2H-tungsten diselenide [P6<sub>3</sub>/mmc], H<sub>i</sub>–Re<sub>W</sub>, 2H polytype, at the measured lattice, charge 0, C2v symmetry, local vibrational mode: the highest of 3, an asymmetric W-H-W stretch; DFT-PBEsol; vibrational frequency in the harmonic approximation 1389 1/cm
3.7 H/nm² adsorbed on the initially bare 4H-SiC (11-20) surface, 1.07 nm² cell; r²SCAN+rVV10; initial-state mean Bader charge of the surface carbon atoms that go on to bond 1 added H -2.78 e; q_C from Bader analysis, averaged over surface C with 1 bonded added H, after modification -2.19 e; initial mean bond distance to back-bonded Si neighbors, intact bonds, for surface C that takes up 1 added H 1.799 Å; final mean length of surviving C–Si back bonds at surface C coordinated by 1 added H 1.876 Å
α-cristobalite SiO<sub>2</sub>(101) with a single-silanol density of 4.9 nm⁻², band of the bend of OH bonded to Si (mixed with the Si-O stretch of OH bonded to Si; motion of the slab's own bonds; one mode per cell) at the reacting site after the step O-MoOCl3* + H2S → O-MoOCl2(SH)* + HCl (earlier: MoOCl4 binds at O-H and loses Cl as HCl), 1.6 nm² cell; rev-vdW-DF2 (remark: such values missed their lab check in r2SCAN+rVV10; the product may have lower forms; less sure, as it couples to atoms that were held); vibrational frequency in the harmonic approximation 854 1/cm
MgZnO2 [Pmc21], Ir on Zn's site, an ordered alloy, in the growth that favours it most, with chemical potentials relative to the elements of 0 eV for Ir and -1.86 eV for Zn; r²SCAN with HSE06 band edges (remark: the host itself is unstable; the chemical potentials are unsure; an unsure finite-size correction; not checked against measurements); E<sub>f</sub>(q = +3, E<sub>F</sub> = E<sub>VBM</sub>) -1.34 eV
a free-standing (101) film of 6 cation layers cut from tetragonal (P42/nmc) HfO2, indexed on a 3.6 × 3.6 × 5.2 Å cell, with 2 H2O taken up on each face, doped with 2 Y for Hf and 1 O vacancy per 45 Å² cell, dopants in the outermost cation layer at the face with the lower vacuum level before doping; r²SCAN+rVV10 (remark: not checked against measurements; includes the doped film's leaving its phase; sensitive to the arrangement of H; the k-mesh can miss a band edge); ionisation potential at the surface with the higher vacuum level before doping 6.93 eV; E<sub>vac</sub> − E<sub>VBM</sub> at the face with the lower vacuum level before doping 3.69 eV; electron affinity at the face with the higher pre-doping vacuum level 4.15 eV; electron affinity on the side that had the lower vacuum level in the undoped film 0.92 eV; calculated band gap E<sub>g</sub> (counting any surface states) 2.77 eV
AlN(10-10) (clean surface), C atom (bonded to 3 H and C; one of 3 alike) of intact adsorbed GaEt3, coverage 1.08 per nm²; HSE06 ΔSCF on r²SCAN+rVV10 geometries (remark: its lab check passed, but had no case like this; at best metastable, as a reacted form is lower); C 1s BE (vs. E<sub>vac</sub> of the adsorbate-free surface, one-point calibration to experiment) 290.14 eV
S segregated to the coincidence interface between Ru(0001) and N-terminated TaN(0001) in the WC structure, one solute atom per 1.01 nm², matched at 16:13 surface cells, rotated by 13.9°, TaN strained by 2.2% and 2.2%; RPBE (remark: the same calculation in r2SCAN missed its lab check; an idealized interface, with no sites tried inside the TaN; the fracture surfaces are metastable); ΔW<sub>sep</sub> per solute atom (Rice-Wang), solute on the Ru fracture surface, negative for embrittlement -2.54 eV
bare β-Si3N4(0001), N atom (bonded to 2 C and Ti) of intact adsorbed Ti(NMe2)4, coverage 0.67 per nm²; r²SCAN ΔSCF on r²SCAN+rVV10 geometries (remark: not checked against measurements; the surface is metastable, as it has a lower form; at best metastable, as a reacted form is lower; less sure, as electrons probably drifted into a level that the hole pulls down); N 1s binding energy shift relative to N bonded to 2 C and Ti in gas-phase TDMAT 2.06 eV; final-state (screening) part of the N 1s shift (relative to N bonded to 2 C and Ti in gaseous Ti(NMe2)4) -1.24 eV
elementary step *CH<sub>2</sub>CN → *CHCN + *H on the Ni/Si-terminated (010) facet of NiSi in the cell setting with b < a < c; r²SCAN+rVV10//rev-vdW-DF2 (remark: not checked against measurements); reaction energy at infinite separation of the adsorbed species 0.25 eV
WCl<sub>5</sub> on Si-terminated tetragonal WSi<sub>2</sub>(112) with 4.8 CH<sub>3</sub> nm⁻² preadsorbed, 1.24 nm² cell; r²SCAN+rVV10//rev-vdW-DF2 (remark: the same calculation in rev-vdW-DF2 missed its lab check on clean surfaces; an adsorbed state may be short-lived; it binds differently on the clean surface); E<sub>ads</sub> − E<sub>ads</sub>(clean surface), positive if weaker 2.49 eV
SiI<sub>3</sub>OCH<sub>3</sub> + HI → SiI<sub>4</sub> + CH<sub>3</sub>OH (gas-phase protonolysis); PBE0-D3(BJ)//ωB97X-D3(BJ); 298 K reaction enthalpy 28.6 kJ/mol
hexagonal lanthanum oxide, Sr<sub>La</sub>–N<sub>O</sub>, charge +3, spin 1/2, on the O site with 4 La at a mean 2.39 Å, about C1 symmetry, nucleus: O with 3 La at 2.36 to 2.40 Å and 1 Sr at 2.42 Å, 3.18 Å from the atom with the most spin; r²SCAN on HSE06 geometries (remark: in a test radical the isotropic part was over 25% off the all-electron value); Fermi contact hyperfine coupling a<sub>iso</sub> of ¹⁷O -1.58 MHz; electron–nuclear dipolar coupling constant T for ¹⁷O (A∥ = A<sub>iso</sub> + 2T) -1.18 MHz
AlMe2(OiPr) adsorbed on Ge(100)-(2×1), with one Cl on each dimer atom, coverage 0.78 per nm², intact; rev-vdW-DF2//r²SCAN+rVV10 (remark: not checked against measurements; counts from the monomer, though the vapour can be largely dimers; at best metastable, as a reacted form is lower in r2SCAN+rVV10); adsorption energy, negative when adsorption is favourable -0.43 eV
zero-bias MIM junction of FE HfO<sub>2</sub>(111) (Pca2_1) with Ru(0001) on both sides, 8 cation planes thick, hcp Ru strained to fit the film, abrupt single-domain model, polarization counted from cubic fluorite; PBEsol on r²SCAN+rVV10 geometries (remark: the same calculation in HSE06 missed its lab check); electron barrier height for polarization directed away from the interface 1.82 eV; E<sub>C</sub> − E<sub>F</sub> at the interface that the polarisation points towards 2.04 eV; hole injection barrier at the electrode from which the polarization points away 2.55 eV; depth of the valence-band maximum below the electrode Fermi level (P toward the interface) 2.33 eV
bare GaN(10-10), O atom (bonded to C; one of 5 alike) of intact adsorbed Mo(CO)6, coverage 1.01 per nm²; PBEsol ΔSCF on r²SCAN+rVV10 geometries (remark: not checked against measurements); ΔE<sub>B</sub>(O 1s) vs. O bonded to C in gas-phase molybdenum hexacarbonyl -1.27 eV
wurtzite AlN(0001) thin-film capacitor with its top and bottom Ni(001) electrodes shorted together, 8 cation planes thick, fcc Ni strained to fit the film, abrupt single-domain model; RPBE on r²SCAN+rVV10 geometries (remark: the same calculation in HSE06 missed its lab check; the electrode is strained by up to 5.8%); electron barrier height for polarization directed away from the interface 2.59 eV; E<sub>C</sub> − E<sub>F</sub> at the interface that the polarisation points towards 2.71 eV; hole injection barrier at the electrode from which the polarization points away 1.75 eV; depth of the valence-band maximum below the electrode Fermi level (P toward the interface) 1.63 eV
short-circuited NiSi<sub>2</sub>(001)/HfO<sub>2</sub>(001)/NiSi<sub>2</sub>(001) capacitor with a ferroelectric Pca2_1 film and Ni-terminated electrodes, 8 cation planes thick, fluorite-type NiSi2 strained to fit the film, abrupt single-domain model, polarization counted from cubic fluorite; PBEsol on r²SCAN+rVV10 geometries (remark: not checked against measurements; the electrode is strained by up to 6.7%); normal component of the electric field within the film (negative if directed against the polarisation) 2.9 MV/cm
calcium and silicon co-doped zinc blende Al<sub>0.75</sub>Sc<sub>0.25</sub>N, 2.08 at.% Ca and 2.08 at.% Si on the cation sublattice, stress-free, one quasi-random Al34Sc12SiCaN48 cell; DFT-PBEsol (remark: not checked against measurements); a 4.507 Å
Al(C2H5)3 adsorbed on Al/Rh-terminated RhAl(110) precovered with 4.0 C2H5 per nm², 1.01 nm² cell; optB88-vdW//rev-vdW-DF2 (remark: the same calculation in rev-vdW-DF2 missed its lab check on clean surfaces; it may split as it lands); surface binding energy of the adsorbate, E<sub>b</sub> (negative if bound) -1.16 eV; E<sub>ads</sub> − E<sub>ads</sub>(clean surface), positive if weaker 0.56 eV
Si (silicon), Bi<sub>Si</sub> defect, charge 0, spin 1/2, about Td symmetry, nucleus: Si with 4 Si at 2.36 Å, 6.8 Å from the atom with the most spin, mean of 4 alike; r²SCAN on HSE06 geometries (remark: the cell is far too small for this state; the isotropic part lacks core polarization); isotropic HFCC of ²⁹Si -6.03 MHz; b(²⁹Si) (A∥ = a + 2b) -0.16 MHz
gaseous PtH(CH2CHCH2)2(SiH3); ωB97X-D3(BJ); magnitude of the dipole moment 3.28 D
amorphous In-Ga-Zn oxide (In:Ga:Zn = 1:1:4), Ga atom (bonded to 4 O; 3.56 Å from the defect) at an O vacancy holding one H (charge +1; as H on metal; the missing O was bonded to 1 In and 3 Zn; nearest metals Zn at 1.8 Å, Zn at 1.8 Å, Zn at 2.0 Å, In at 2.4 Å and Ga at 3.6 Å); LAK on r²SCAN geometries (remark: such values missed their lab check; a learned potential made the glass; the sign means little, as η is near 1); quadrupole interaction constant C_Q of the ⁷¹Ga nucleus 10.0 MHz
amorphous oxide with a metal composition of In:Ga:Zn = 2:3:1, O atom (bonded to 1 In, 1 Ga and 2 Zn; 2.95 Å from the defect) at interstitial H (charge -1; as H on metal; nearest metals Ga at 1.7 Å, Zn at 1.7 Å, Ga at 2.5 Å, In at 3.5 Å and In at 3.6 Å); DFT-r2SCAN (remark: not checked against measurements; a learned potential made the glass; usually not the lowest form at this charge; includes a lasting rearrangement of the glass; without the cell's charged background, about 0.2 eV higher per unit of positive charge; with the core hole its sign may differ); initial-state O 1s binding energy relative to the average for oxygen in the defect-free film 0.21 eV; initial-state O 1s core-level binding energy shift relative to the same atom in the defect-free structure 0.02 eV
CaO (calcium oxide) [Fm-3m], in tension along [100], other stresses relaxed; RPBE (remark: the same calculation in r2SCAN missed its lab check; in r2SCAN an instability sets in before the peak); ideal tensile strength σ<sub>ideal</sub> at the first Cauchy stress maximum 8.93 GPa
SiH<sub>3</sub>CH<sub>3</sub> on the Si-terminated CoSi<sub>2</sub>(111) surface with a precoverage of 4.0 Cp per nm², 1.49 nm² cell; optB88-vdW//rev-vdW-DF2 (remark: the same calculation in rev-vdW-DF2 missed its lab check on clean surfaces; the layer has a lower arrangement that the search missed; the clean surface's cell may differ in width); E<sub>ads</sub> − E<sub>ads</sub>(clean surface), positive if weaker -0.12 eV
polar orthorhombic (Pca21) Hf0.5Zr0.5O2 with Zn on 3.12% of the cation sites and compensating vacancies on 1.56% of the O sites, clamped to the polar phase's (001) plane at 0% biaxial strain, in its own lowest orientation, one quasi-random Zr16Hf15ZnO63 cell; DFT-r2SCAN (remark: not checked against measurements); relative energy (polar Pca2_1 film = 0) 0.0 meV per formula unit
a-HfO<sub>2</sub> on monolayer MoS<sub>2</sub>, O atom (bonded to 3 Hf at 2.01 to 2.15 Å; 2.4 Å from the defect's centre; 6.5 Å into the amorphous HfO2 from the other interface) at an O vacancy (charge +2; 5.1 Å into the amorphous HfO2 from the interface) in a stack; r²SCAN ΔSCF on HSE06+D3(BJ) geometries (remark: atoms' shifts narrowly missed their lab check; one small model of the interface; includes a wider rearrangement of the stack); O 1s chemical shift relative to the same atom in the absence of the defect 0.81 eV
bare Si0.5Ge0.5(100), with buckled dimers (p(2×2)), W atom (in F5W; bonded to 5 F, and to 2 Ge of the surface) of reacted WF6 (split into F5W (on Ge and Si) and F (on Si)), coverage 0.82 per nm²; PBEsol ΔSCF on r²SCAN+rVV10 geometries (remark: its lab check passed, but had no case like this; one random arrangement of the alloy; its calibration, in a metal, may not carry over; other products may be lower; less sure, as electrons probably drifted into a level that the hole pulls down; less sure for a transition metal in a compound); W 4f7/2 BE (vs. E<sub>vac</sub> of the adsorbate-free surface, one-point calibration to experiment) 39.29 eV
atomic chlorine on the Si-terminated (011) surface of PtSi (lattice axes b < a < c), precovered with 3.8 CH<sub>3</sub> per nm², 1.58 nm² cell; rev-vdW-DF2 (remark: this method missed its lab check on clean surfaces); surface binding energy of the adsorbate, E<sub>b</sub> (negative if bound) -3.91 eV; E<sub>ads</sub> − E<sub>ads</sub>(clean surface), positive if weaker -0.10 eV
monoclinic HfO2 [P21/c], Lu on Hf's site next to Y on Hf's site, in its lowest form at each charge; DFT-HSE06 (remark: the pair may not be bound; its two charges lie on unlike sites or axes; not checked against measurements); ε(0/-2) − E<sub>VBM</sub> at ΔV/V = -1.5% (hydrostatic) 1.149 eV; ε(0/-2) − E<sub>VBM</sub> at ΔV/V = +1.5% (hydrostatic) 1.111 eV; CTL (0/-2) referenced to the valence band edge, -2% in-plane biaxial strain on (001) 1.187 eV; CTL (0/-2) referenced to the valence band edge, +2% in-plane biaxial strain on (001) 1.137 eV; (0/-2) charge transition level above the VBM at -1% strain under uniaxial stress along [100] 1.144 eV; (0/-2) charge transition level above the VBM at +1% strain under uniaxial stress along [100] 1.114 eV
bare Mo(110), band of the antisymmetric Si-F stretch of F bonded to Mo and Si (one mode per cell) at the reacting site before the step F* + SiF3* → SiF4 (earlier: SiF4 dissociates at its bond to F), 1.1 nm² cell; r²SCAN+rVV10 (remark: not checked against measurements); absolute IR intensity A per cell (E-field perpendicular to the surface) 4.5 km/mol
α-quartz germanium dioxide, Mg<sub>Ge</sub> defect, net spin 1 μB at charge +1 and 0 μB at charge 0; DFT-HSE06 (remark: it has rearranged away from the named sites; the same atoms are lower as another defect; such barriers missed their lab check, and real ones can be far lower); electron capture barrier E<sub>b</sub> (classical, CCD, initial charge state q = +1) 1.14 eV; nonradiative electron capture barrier in the Marcus approximation, charge state +1 before capture 1.41 eV